1. cleavage of the InCl(OSiH$_3$)–Cl bond in gas-phase InCl$_2$(OSiH$_3$): ωB97M-V//ωB97X-D3(BJ) (remark: not checked against measurements) bond dissociation energy at 0 K 3.71 eV